Calculated properties

crystal & system & theory & remark & result \\
\hline
Si & H$_{\mathrm{i}}$-Sn$_{\mathrm{Si}}$ complex, charge -1, atom: Si with 1 H at 1.62 Å, 3 Si at 2.34 Å and 1 Sn at 2.70 Å, 1.6 Å from the defect & PBEsol ΔSCF on r²SCAN geometries & such values missed their lab check; one k-point can split like atoms by about 0.3 eV; the frozen core may make Si's shifts 10 to 20% too large; it gave Si-H's shift the wrong sign & Si 2p core-level binding energy shift from the defect-free crystal -0.48 eV \\
Si(001)–SiO$_2$ interface subjected to a biaxial compression of 1.5% & Si atom (bonded to 1 H at 1.70 Å and 4 Si at 2.32 to 2.46 Å; bonded to the added H; 7.9 Å into the Si from the interface) at interstitial H (charge -1; 9.0 Å into the Si from the interface) in a stack & PBEsol ΔSCF on HSE06 geometries & atoms' shifts narrowly missed their lab check; one small model of the interface; the frozen core made Si's shifts 12% too large in test molecules & Si 2p core-level shift relative to the mean binding energy inside defect-free Si -0.41 eV; initial-state Si 2p CLS vs. the mean line of the defect-free Si interior -0.43 eV; final-state relaxation part of the Si 2p chemical shift vs. the average line inside defect-free silicon 0.02 eV \\
4H-SiC substrate with its polar faces covered by nitrided SiO$_2$ & Si atom (bonded to 4 C at 1.85 to 1.91 Å; 4.8 Å from the defect's centre; 5.8 Å into the 4H-SiC from the interface at the Si face (0001) of 4H-SiC) at interstitial H (charge -1; 2.5 Å into the 4H-SiC from the interface at the Si face (0001) of 4H-SiC) in a stack & HSE06 ΔSCF & atoms' shifts narrowly missed their lab check; one small model of the interface; the frozen core made Si's shifts 12% too large in test molecules & Si 2p core-level shift relative to the same atom in the defect-free structure -0.38 eV \\